First-principles data

Calculations on the W_{Hf}-C_{O} complex in HZO (#7) (polar orthorhombic phase, Hf and Zr in alternate (001) planes, charge -1, spin 1/2, on the O site with 1 Hf and 2 Zr at a mean 2.11 Å, about C1 symmetry, nucleus: Zr with 6 O at 2.05 to 2.25 Å and 1 C at 2.22 Å, 3.17 Å from the atom with the most spin) with r2SCAN on HSE06 geometries (remark: hardly checked against measurements for such a metal; the isotropic part lacks core polarization; in a test radical the isotropic part was over 25% off the all-electron value) yield a b(⁹¹Zr) (axial hf coupling, A∥ = a + 2b) of 1.07 MHz.
With HSE06, we obtain for Cl on O's site next to interstitial H in monoclinic ZrO2 (P21/c) (charge -1, spin 1/2, on the O site with 3 Zr at a mean 2.09 Å, about C1 symmetry, nucleus: Zr with 6 O at 2.12 to 2.30 Å and 1 Cl at 2.47 Å, with the most spin) (remark: hardly checked against measurements for such a metal; the orbital term is left out, and may be large; the isotropic part lacks core polarization) a b(⁹¹Zr) (axial hf coupling, A∥ = a + 2b) of 11.7 MHz.